compound & case & functional & remark & ΔSBH for electrons (doped − undoped) [eV] \\
\hline
Si→P substitution at the TiC(111)∥4H-SiC(000-1) interface & sheet concentration of 3.05×10¹⁴ atoms/cm² & r2SCAN meta-GGA & a nearly equal site gives another shift; the Fermi level reaches a band edge; an idealized interface; this method failed its lab check on Si and Ge & -0.50 \\
Be in place of In at the interface of Au(001) on InP(001) & 0.72×10¹⁴ per cm² & r2SCAN meta-GGA & an idealized interface; this method failed its lab check on Si and Ge & 0.26 \\
Ge impurity on the Si site at the interface between C54-phase TiSi2(010) and Si(001) & sheet concentration of 0.67×10¹⁴ atoms/cm² & r2SCAN meta-GGA & an idealized interface; this method failed its lab check & 0.00 \\
Co impurity at the W site of the WSi2(110)/Si(001) heterointerface & sheet concentration of 1.12×10¹⁴ atoms/cm² & HSE06 hybrid DFT & another sort of site lies lower; a coarse k-mesh; an idealized interface; the same calculation in r2SCAN failed its lab check & -0.02 \\
gold contact on GaAs, Au(001)/GaAs(001), with tin on the gallium site at the interface & sheet concentration of 0.78×10¹⁴ atoms/cm² & r2SCAN meta-GGA & an idealized interface; this method failed its lab check on Si and Ge & -0.05 \\
Al_Ge or Al_Si substitutional defect at the PtSi(110)/Si0.5Ge0.5(111) interface & sheet concentration of 1.25×10¹⁴ atoms/cm² & HSE06 hybrid DFT & the Fermi level reaches a band edge; an idealized interface; the same calculation in r2SCAN failed its lab check & -0.02 \\
gallium replacing germanium at the interface between NiGe(010) and Ge(001) & sheet concentration of 1.55×10¹⁴ atoms/cm² & HSE06 hybrid DFT & a coarse k-mesh; an idealized interface; the same calculation in r2SCAN failed its lab check & 0.00 \\
CoSi2(001) contact to Si(001) with Co at half-monolayer coverage and boron substituted for silicon at the interface & sheet concentration of 0.84×10¹⁴ atoms/cm² & r2SCAN meta-GGA & another sort of site lies lower; the Fermi level reaches a band edge; an idealized interface; this method failed its lab check & 0.14 \\
As substituting for Si at the Ag(111)/Si(111) interface & sheet concentration of 1.95×10¹⁴ atoms/cm² & r2SCAN meta-GGA & an idealized interface; this method failed its lab check & -0.12 \\
arsenic replacing silicon at the interface between HfSi2(010) and Si(001) & sheet concentration of 0.42×10¹⁴ atoms/cm² & r2SCAN meta-GGA & an idealized interface; this method failed its lab check & -0.02 \\
Er_Ti at the C49-TiSi2(010)/Si0.5Ge0.5(001) interface & sheet concentration of 1.62×10¹⁴ atoms/cm² & HSE06 hybrid DFT & a coarse k-mesh; an idealized interface; the same calculation in r2SCAN failed its lab check & -0.06 \\
interstitial F at the Ti3SiC2(0001)/4H-SiC(0001) interface & sheet concentration of 3.05×10¹⁴ atoms/cm² & r2SCAN meta-GGA & a lone dopant may differ; an idealized interface; this method failed its lab check on Si and Ge & -0.42 \\
phosphorus replacing germanium at the interface between NiGe(010) and Ge(001) & sheet concentration of 1.55×10¹⁴ atoms/cm² & HSE06 hybrid DFT & a coarse k-mesh; a lone dopant may differ; an idealized interface; the same calculation in r2SCAN failed its lab check & -0.01 \\
fluorine interstitial at the NiSi0.5Ge0.5(010)/Si0.5Ge0.5(001) interface & sheet concentration of 1.62×10¹⁴ atoms/cm² & r2SCAN meta-GGA & another sort of site lies lower; a nearly equal site gives another shift; the Fermi level reaches a band edge; a lone dopant may differ; an idealized interface; this method failed its lab check & 0.05 \\
Al in place of Si at the interface of Ti5Si3(0001) on Si(111) & 1.95×10¹⁴ per cm² & HSE06 hybrid DFT & another sort of site lies lower; an idealized interface; the same calculation in r2SCAN failed its lab check & 0.09 \\
Si in place of Ge at the interface of NiGe(212) on Ge(001) & 0.78×10¹⁴ per cm² & r2SCAN meta-GGA & the Fermi level reaches a band edge; an idealized interface; this method failed its lab check & 0.01 \\
sulfur replacing silicon at the interface between Er3Si5(0001) and Si(111) & sheet concentration of 1.3×10¹⁴ atoms/cm² & HSE06 hybrid DFT & a coarse k-mesh; a lone dopant may differ; an idealized interface; the same calculation in r2SCAN failed its lab check & 0.00 \\
Se in place of Si at the interface of MoSi2(001) on Si(110) & 0.8×10¹⁴ per cm² & r2SCAN meta-GGA & an idealized interface; this method failed its lab check & -0.04 \\
Ge substituting for In at the TiN(001)/InP(001) interface & sheet concentration of 0.72×10¹⁴ atoms/cm² & r2SCAN meta-GGA & a nearly equal site gives another shift; the Fermi level reaches a band edge; an idealized interface; this method failed its lab check on Si and Ge & -0.06 \\
substitutional Zn on the Ga site at the HfN(111)/GaN(0001) interface & sheet concentration of 2.85×10¹⁴ atoms/cm² & r2SCAN meta-GGA & another sort of site lies lower; a lone dopant may differ; an idealized interface; this method failed its lab check on Si and Ge & 1.03 \\
Te substituting for Ge at the NiGe(001)/Ge(001) interface & sheet concentration of 1.03×10¹⁴ atoms/cm² & HSE06 hybrid DFT & the Fermi level reaches a band edge; a coarse k-mesh; an idealized interface; the same calculation in r2SCAN failed its lab check & -0.03 \\